At the HSE level, B on Mg's site next to a vacancy of Mg in MgO [Fm-3m] (charge 0, spin 1/2, about Cs symmetry, nucleus: Mg with 6 O at 2.00 to 2.23 Å, 2.23 Å from the atom with the most spin) (remark: HSE06, which gave the structure, may spread the hole too far; the isotropic part lacks core polarization) shows a ²⁵Mg A-tensor eigenvalue closest to zero of 4.37 MHz, a ²⁵Mg A-tensor eigenvalue ranked second by absolute value of 6.77 MHz and a principal value of A(²⁵Mg) with the greatest magnitude of 6.78 MHz.